Computed values

O interstitial near the HfO2/GaN(0001) interface, 3.3 Å into the GaN from interface 1, the Ga face, (0001), of GaN against HfO2, bonded to 4 Ga at charge +2, bonded to 2 Ga + 1 N at charge 0 by HISS (remark: one site in one model; includes a wider rearrangement of the stack; the defect moves or rebonds away from this site; the same calculation in HSE06 missed its lab check) → transition level above valence band of GaN (+2/+1) 1.77 eV, transition level above valence band of GaN (+1/0) 1.91 eV
N vacancy near the interface of a Si3N4 layer on the polar faces of GaN, amorphous Si3N4 on GaN(000-1) (N face), interface no. 2, 1.8 Å from the interface into the Si3N4, site with 3 Si nearest neighbours by HISS (remark: one site in one model; a metastable level in HSE06; the same calculation in HSE06 missed its lab check) → transition level above valence band of GaN (+1/0) 3.42 eV, transition level above valence band of GaN (0/-1) 1.84 eV
Ga vacancy near the pseudomorphic Al0.5Ga0.5N/GaN(0001) interface, 1.6 Å into GaN from interface 2, N-polarity (000-1) face of GaN touching Al0.5Ga0.5N, 4 bonds to N by HISS (remark: one site in one model; the same calculation in HSE06 missed its lab check) → transition level above valence band of GaN (0/-1) 1.73 eV, transition level above valence band of GaN (-1/-2) 2.20 eV, transition level above valence band of GaN (-2/-3) 2.69 eV
Si on Ga's site with added H near the interface of Al2O3 on GaN(0001), Al2O3/GaN interface 1, gallium-polar (0001) orientation of the GaN, 0.9 Å into the GaN by DFT-r2SCAN (remark: one site in one model; a metastable level in HSE06; the passivant doesn't stay bonded at the defect; the same calculation in HSE06 missed its lab check) → transition level above valence band of GaN (+1/0) 0.64 eV
O-vacancy–2H complex near the interface of a SiO2 overlayer on the polar GaN faces, a-SiO2/GaN(000-1) N-face, interface 2, 1.4 Å into the a-SiO2 by TASK (remark: one site in one model; the passivant doesn't stay bonded at the defect; a nearby site is lower; a lower state of another sort isn't counted; includes a wider rearrangement of the stack; the same calculation in HSE06 missed its lab check) → transition level above valence band of GaN (+4/+2) 0.74 eV
N-vacancy–2H complex near the interface of an Al2SiO5 overlayer on GaN(0001), Al2SiO5/GaN interface 1, gallium-polar (0001) orientation of the GaN, 1.5 Å into the GaN by HISS (remark: one site in one model; a metastable level in HSE06; the defect moves or rebonds away from this site; includes a wider rearrangement of the stack; the same calculation in HSE06 missed its lab check) → transition level above valence band of GaN (+3/+2) 3.13 eV
O on N's site with added H near the interface of pseudomorphic Al0.25Ga0.75N on GaN(0001), Al0.25Ga0.75N/GaN interface 1, gallium-polar (0001) orientation of the GaN, 4.2 Å into the GaN by DFT-r2SCAN (remark: one site in one model; one charge is only metastable; the passivant doesn't stay bonded at the defect; the same calculation in HSE06 missed its lab check) → transition level above valence band of GaN (+2/+1) 2.63 eV